Computed values

formula, case, method, elastic strain energy [meV per atom], "average in-plane stress σ2D (+ tensile, − compressive) [N/m]"
hafnium diselenide, "two-dimensional (2D) nanosheet, biaxial in-plane strain ε = +0.8%", SevenNet-0+D3(BJ) (machine-learned potential), 1.077, 0.531